Calculated properties

SevenNet-l3i5 (machine-learned potential) gives tetragonal LaAg₂Al₂ (I4/mmm) an elastic stiffness coefficient c44 of 28.08 GPa, an isotropic Poisson ratio (VRH) of 0.374, an aggregate compressional wave velocity VP of 3.956 km s⁻¹, a polycrystalline transverse sound velocity of 1.775 km s⁻¹ and a ΘD (elastic) of 213.2 K. MACE-MPA-0 (machine-learned potential) gives hexagonal MgHf₂C (P6₃/mmc) an elastic stiffness coefficient c44 of 28.37 GPa and an isotropic Poisson ratio (VRH) of 0.307. PET-MAD-S 1.6 (machine-learned potential) predicts that tetragonal Zn₄S₂SeTe (I4̄) has an elastic stiffness coefficient c44 of 41.25 GPa, an isotropic Poisson ratio (VRH) of 0.293, an aggregate compressional wave velocity VP of 4.564 km s⁻¹, a polycrystalline transverse sound velocity of 2.470 km s⁻¹ and a ΘD (elastic) of 291.2 K. EAM (force field) predicts that tetragonal Ti₄WCo₃ (P4/mmm) has an elastic stiffness coefficient c44 of 91.72 GPa, an isotropic Poisson ratio (VRH) of 0.346, an aggregate compressional wave velocity VP of 5.270 km s⁻¹, a polycrystalline transverse sound velocity of 2.557 km s⁻¹ and a ΘD (elastic) of 347.4 K. DFT (PBEsol) predicts that rhombohedral InTlSe₂ (R3m) has an elastic stiffness coefficient c44 of -10.74 GPa. MACE-MPA-0 (machine-learned potential) predicts that hexagonal ScInSe₂ (P6₃/mmc) has an elastic stiffness coefficient c44 of 21.12 GPa, an isotropic Poisson ratio (VRH) of 0.221, an aggregate compressional wave velocity VP of 3.589 km s⁻¹, a polycrystalline transverse sound velocity of 2.149 km s⁻¹ and a ΘD (elastic) of 239.1 K. SevenNet-l3i5 (machine-learned potential) predicts that trigonal Hf₂Ta₃VC₆ (P3̄m1) has an elastic stiffness coefficient c44 of 193.5 GPa, an isotropic Poisson ratio (VRH) of 0.268, an aggregate compressional wave velocity VP of 6.443 km s⁻¹, a polycrystalline transverse sound velocity of 3.628 km s⁻¹ and a ΘD (elastic) of 535.3 K. SevenNet-l3i5 (machine-learned potential) gives orthorhombic BaCdAu₂Zn (F222) an elastic stiffness coefficient c44 of 12.78 GPa, an isotropic Poisson ratio (VRH) of 0.399, an aggregate compressional wave velocity VP of 2.570 km s⁻¹, a polycrystalline transverse sound velocity of 1.053 km s⁻¹ and a ΘD (elastic) of 120.7 K. DFT (PBEsol) gives In4PAs2Sb (R3m) an elastic stiffness coefficient c44 of 22.17 GPa, an isotropic Poisson ratio (VRH) of 0.303, an empirically predicted hardness HV of 3.657 GPa, an aggregate compressional wave velocity VP of 3.966 km s⁻¹, a polycrystalline transverse sound velocity of 2.109 km s⁻¹ and a ΘD (elastic) of 228.3 K. PET-OMAD-S (machine-learned potential) predicts that hexagonal Ag₅Sn (P6̄2m) has an elastic stiffness coefficient c44 of 23.53 GPa, an isotropic Poisson ratio (VRH) of 0.407, an aggregate compressional wave velocity VP of 3.531 km s⁻¹, a polycrystalline transverse sound velocity of 1.395 km s⁻¹ and a ΘD (elastic) of 181.2 K. MACE-MPA-0 (machine-learned potential) gives tetragonal Cr₈Al₃B (P422) an elastic stiffness coefficient c44 of 104.1 GPa, an isotropic Poisson ratio (VRH) of 0.330, an aggregate compressional wave velocity VP of 6.349 km s⁻¹, a polycrystalline transverse sound velocity of 3.201 km s⁻¹ and a ΘD (elastic) of 463.2 K. SevenNet-l3i5 (machine-learned potential) predicts that tetragonal Sr₂RuGaN (P4/mmm) has an elastic stiffness coefficient c44 of 19.58 GPa, an isotropic Poisson ratio (VRH) of 0.312, an aggregate compressional wave velocity VP of 3.826 km s⁻¹, a polycrystalline transverse sound velocity of 1.999 km s⁻¹ and a ΘD (elastic) of 233.9 K.